Computed values

ScRh6P4 (space group P-6), Ru substituting for Rh (11-fold site), 1 in 18 by HSE06 hybrid DFT => density of states within about 0.4 eV of the Fermi level 0.327 states/eV per atom
palladium tin sulfide PdSnS4 (space group P-1) by DFT-LDA => shear modulus (Hill average) 31.50 GPa, Young's modulus (Hill average) 81.07 GPa, Poisson's ratio (Hill average) 0.287
CdTl2GeSe4 (space group I-42m) by rMS-RPBEl => formation energy -0.38 eV per atom
gallium aluminum nitride GaAl5N6 (space group Amm2), neutral N vacancy (site 5 of 6), 48-atom supercell by r2SCAN+D3(BJ) => net spin moment of the cell 1 μB, largest spin moment on one atom 0.051 μB
Sc5PBi2As2 (space group Imm2) by DFT (PBEsol) => density of states within about 0.4 eV of the Fermi level 0.220 states/eV per atom, energy of mixing from Sc5PBi4 and Sc5PAs4 in the Immm structure 49.72 meV/atom
ordered K0.5Na0.5HgBr3 (space group R-3) by r2SCAN+SOC (remark: doubtful: it includes the strain energy of another functional's geometry) => formation energy -1.18 eV per atom
zinc osmium fluoride ZnOsF6 (space group P3) by DFT-LDA => net magnetic moment 0.25 μB per atom
ZrMo2B4 (space group Immm) by SevenNet-0 (machine-learned potential) (remark: without LO-TO splitting) => highest zone-center phonon frequency 615 cm⁻¹